Simulation summary

crystal  symmetry  case  method  average B–O bond length over 2 bonds to the defect B [angstrom]  average Na–O bond length over 5 bonds to the defect Na [angstrom]
MgO  Fm$\bar{3}$m, #225  complex of B incorporated on the Mg sublattice and Na incorporated on the Mg sublattice (B$_\text{Mg}$–Na$_\text{Mg}$), charge -1, Cs symmetry  HSE06 at r2SCAN's lattice  1.516  2.182